First-principles data

formula & system & functional & remark & result \\
\hline
clean NiAl(110) slab & surface Ni atom (bonded to 6 Al and 4 Ni, and to C of the adsorbate; level with the adsorbate-free surface's top heavy atom; one of 2 alike) beside intact adsorbed W(CO)6, adsorption density 1.08 nm⁻² & PBEsol ΔSCF on r2SCAN+rVV10 geometries & its lab check passed, but had no case like this; at best metastable, as a reacted form is lower & binding energy of the Ni 2p3/2 photoemission line (zero at the Fermi level, calibrated using one measured line) 853.53 eV; Ni 2p3/2 CLS relative to the substrate component 0.66 eV \\
clean NiSi(010) surface (indexed in Pnma with b as the shortest axis) & surface Ni atom (bonded to 5 Si, and to 2 C of the adsorbate; 0.2 Å above the adsorbate-free surface's top heavy atom) beside reacted MgCp2 (split into C5H5Mg (on Ni) and C5H5 (on Ni and Si)), adsorption density 0.89 nm⁻² & RPBE ΔSCF on r2SCAN+rVV10 geometries & its lab check passed, but had no case like this; the thin slab distorts; the surface is metastable, as it has a lower form; its calibration, in a metal, may not carry over; other products may be lower & binding energy of the Ni 2p3/2 photoemission line (zero at the Fermi level, calibrated using one measured line) 852.80 eV \\